{"compound": "CsLi2RbSe4Sn", "space_group": "No. 3", "method": "DFT-PBEsol", "static dielectric constant κ": 10}